Computed values

| compound | symmetry | case | method | remark | minimum stable charge state [e] |
|---|---|---|---|---|---|
| 2H-molybdenum(IV) sulfide | P63/mmc | ruthenium-for-molybdenum substitution (Ru_Mo) | DD-RSH-CAM | a lower state may be missing | -1 |
| 2H-molybdenum(IV) selenide | - | zirconium-for-molybdenum substitution (Zr_Mo) | HSE06 | - | -2 |
| AlAs (aluminium arsenide) | - | rhodium-for-aluminum substitution (Rh_Al) | DD-RSH-CAM | a charge may not be stable | -2 |
| macedonite (lead titanium oxide) | - | chromium-for-titanium substitution (Cr_Ti) | r2SCAN with HSE06 band edges | a further charge may be stable; this method missed its lab check | -1 |